Simulation summary

hafnium tungsten silicide HfWSi, (100)-oriented slab, ca. 10 Å thick | PBEsol | WF: 3.49 eV
Hf6CoPd2 (Amm2) | PET-OMat-S (machine-learned potential) | polycrystalline shear modulus in the Voigt-Reuss-Hill approximation: 32.39 GPa | Young's modulus (Voigt–Reuss–Hill average): 89.39 GPa | ν_VRH: 0.380 | longitudinal acoustic velocity (polycrystalline average): 3.596 km s⁻¹ | speed of sound (shear waves, polycrystal): 1.584 km s⁻¹ | Debye temperature derived from elastic moduli: 198.8 K
ordered Hf0.25Zr0.75P (P3m1), neutral P vacancy (VP) (site 4 of 4), 32-atom host supercell | r2SCAN | near-Fermi-level density of states (DOS, window half-width ≈ 0.4 eV): 0.390 states/eV per atom
europium orthochromite (EuCrO3) | HSE06 (remark: not the ground state; doubtful: it includes the strain energy of another functional's geometry) | formation energy: -2.69 eV atom⁻¹